First-principles data

- Sc5AlN6 in P-3m1: AM05 theoretical energy gap between occupied and unoccupied states 0.000 eV
- MnRu7Si4 in Cm, close pair: HSE06 (remark: doubtful: it includes the strain energy of another functional's geometry) pair interaction energy E_int (negative values indicate attraction) -0.064 eV
- LaAg2Zn2 in I4/mmm, (100) surface, 8.5 Å film: HSE06 (remark: doubtful: it includes the strain energy of another functional's geometry) γ_surf 0.85 J/m2
- (100)-oriented Co3Pd surface in I4/mmm, No. 139, film 3.6 angstroms in thickness: r2SCAN+rVV10 γ_surf 2.40 J/m2
- VSiGe in P3_212, No. 153: PET-MAD-S 1.6 (machine-learned potential) cell volume per atom 13.3 Å^3/atom
- NiCuIn3 in P3m1, No. 156, neutral copper antisite on the nickel site (Cu_Ni), periodic cell with 30 atoms: PBEsol density of states within about 0.4 eV of the Fermi energy 0.280 states/eV per atom
- In2Ga2As3Sb in Cm, No. 8: SevenNet-l3i5 (machine-learned potential) Θ_D (elastic) 215.1 K
- Mn3Fe2Co, (010)-cut slab, film thickness ~8 Å, plane indexed on the ordered lattice, Pt replacing the outermost Mn atoms: PBEsol (remark: doubtful) theoretical electronic band gap 0.00 eV
- Ba2V2O7 in C2/m, No. 12: PBEsol enthalpy of formation -2.81 eV/atom
- SiO2 in P6_322, No. 182, selenium replacing silicon (Se_Si), site fraction 1/12: HSE06 (remark: doubtful: it includes the strain energy of another functional's geometry) ΔE_sub 9.43 eV
- Fe2TlSnO6 in R3, Co substituting for Fe (site 2 of 2), 1 in 8: r2SCAN largest atomic spin magnetic moment 3.890 μB
- SnSi4 in I-4m2, No. 119, germanium replacing silicon (Ge_Si) (site 5 of 5), site fraction 1/40: LDA theoretical energy gap between occupied and unoccupied states 0.148 eV
- (11-20)-oriented NiAgBi2 surface in P-3m1, No. 164, film 12.9 angstroms in thickness: HSE06 workfunction 4.39 eV
- MgAu3Cu in C2/c, Pb substituting for Mg, 1 in 6: r2SCAN density of states within about 0.4 eV of the Fermi energy 0.271 states/eV per atom
- Ti2VCN2 in I4mm, neutral V vacancy, 30-atom cell, from the pure elements: LDA (remark: doubtful: it includes the strain energy of another functional's geometry) energy of formation 2.95 eV
- YPtAu2 in I-4m2, No. 119, neutral platinum interstitial (Pt_i), periodic cell with 36 atoms: r2SCAN+SOC density of states within about 0.4 eV of the Fermi energy 0.358 states/eV per atom
- MgSc3Pd2, (110)-cut slab, film thickness ~12 Å: r2SCAN theoretical electronic band gap 0.00 eV
- FeCo8Ni3 in P-31m, No. 162: PET-OMat-S (machine-learned potential) (remark: without LO-TO splitting) top zone-centre optical mode 274 cm-1
- Pt2B in P6_3/mmc, No. 194, antimony replacing platinum (Sb_Pt), site fraction 1/16: r2SCAN density of states within about 0.4 eV of the Fermi energy 0.353 states/eV per atom
- Na5LiO6 in R32, No. 155: PBEsol ρ 2.468 g/cm3, average nearest-neighbour interatomic distance 1.954 Å, unit cell dimension a 6.320 Å, c 12.71 Å, average distance between Li and its 6 nearest neighbours 2.470 Å, average distance between Na and its 6 nearest neighbours 2.353 Å
- Heusler NbRu2Al, germanium replacing aluminum (Ge_Al), site fraction 1/8: PBEsol ΔE_sub 0.84 eV
- Ti4CuZn in P4/mmm, No. 123: HSE06 (remark: doubtful: it includes the strain energy of another functional's geometry) enthalpy of formation -0.13 eV/atom
- Li3CeSb2 in P-3m1, No. 164: r2SCAN cell volume per atom 22.9 Å^3/atom
- (100)-oriented YFeGe surface in I4/mmm, No. 139, film 6.0 angstroms in thickness: PBEsol workfunction 3.63 eV
- (110)-oriented Heusler HfNi2Ga surface, film 8.5 angstroms in thickness: PBEsol γ_surf 1.88 J/m2
- Ir3Pt in C2/m, No. 12: r2SCAN density of states within about 0.4 eV of the Fermi energy 1.041 states/eV per atom
- Mg6GaSn in P4/mmm, No. 123, neutral gallium antisite on the magnesium site (Ga_Mg) (next to 4 Ga and 8 Mg), vs. pure elements, 32 atoms/cell: HSE06 (remark: doubtful: it includes the strain energy of another functional's geometry) energy of formation -0.12 eV
- (001)-oriented Pd3AsSe surface in C2/m, No. 12, film 6.4 angstroms in thickness: HSE06 (remark: doubtful: it includes the strain energy of another functional's geometry) γ_surf 0.27 J/m2
- Y4CNS2 in P-3m1, No. 164: LDA density of states within about 0.4 eV of the Fermi energy 0.254 states/eV per atom
- ScGe in Pnma, No. 62: r2SCAN+SOC cell volume per atom 19.0 Å^3/atom
- PbCo2F6 in P-31m, No. 162, neutral lead antisite on the cobalt site (Pb_Co), periodic cell with 27 atoms: PBEsol avg. 1NN radial relaxation around the defect (+ outward, − inward) 0.360 Å, maximum displacement of a host atom from its unrelaxed position 0.441 Å
- MgTiZn2, (110)-cut slab, ca. 9 Å thick, outermost magnesium exchanged for silver: r2SCAN (remark: doubtful) workfunction 4.11 eV